DFT results

Ta2W (I4/mmm), no spin
functional: r2SCAN
crystal density: 17.49 g/cc
total density of states (TDOS) at EF: 0.883 per eV per atom